Calculated properties

Crystal; Space group; System; Functional; Surface energy per unit area [J/m2]
(100)-oriented MnAu2Ag surface; I-4m2; 4.0 Å film; DFT-r2SCAN; 1.2